## λ-Ta₂O₅, Zr dopant on a Ta site (ZrTa)
r2SCAN, against HSE06's band edges results
E_A − E_V: 0.30 eV
depth of the deepest CTL from the closest band edge: 0.30 eV

## NiAl₂Se in R3̄m
r²SCAN results
bulk elastic modulus: 47 GPa

## Nb₁₆N₁₇ in Pmm2
r²SCAN results
E_form: -1.3 eV per atom

## BeSi4O9 in C2
derived from a search for surface states (r2SCAN) results
remark: may differ on a face or cut of like energy
semilocal E_g(surface)/E_g(bulk): 88 %

## IrPd₁₂Pt₃Sb₁₆ in P3̄m1
r²SCAN results
magnetic moment per atom: 0.0 μ_B/atom

## CsTi₆Mo₃C₆O₆ in P6̄2m
r²SCAN results
average volume per atom: 13 Å³/atom

## TiNbAl₅Si in P4/mmm
r²SCAN results
bulk elastic modulus: 130 GPa

## AlB2-type ZrB₂
r²SCAN results
magnetic moment per atom: 0.0 μ_B/atom